Calculated properties

[r2SCAN shifted to the HSE06 gap] thortveitite-type lutetium pyrosilicate: refractive index at 589 nm at 3° to the c axis = 1.72, index of refraction for b-polarized light (589 nm) = 1.76, principal refractive index at 589 nm (axis close to the bc-plane normal) = 1.77; vs lab value: Lu2Si2O7 (C2/m): refractive index 1.74 (Ce-doped)
[r2SCAN+U shifted to the HSE06 gap] rubidium hexafluorotungstate(V) (RbWF6) in P-1: principal refractive index at 589 nm (28° from a) = 1.57, index of refraction at 589 nm along a principal axis tilted 39° from b = 1.58, refractive index at 589 nm at 57° to the c axis = 1.60
[r2SCAN shifted to the HSE06 gap] CaCoN3 in C2/m: n(589 nm, E nearly ⊥ ac) = 2.02, principal refractive index at 589 nm (10° from a) = 2.49, refractive index at 589 nm nearly normal to the ab plane = 4.18
[r2SCAN shifted to the HSE06 gap] AgFLaP in P4/nmm: refractive index for 589 nm light polarised normal to the c axis = 4.03, index of refraction along c at a wavelength of 589 nm = 3.81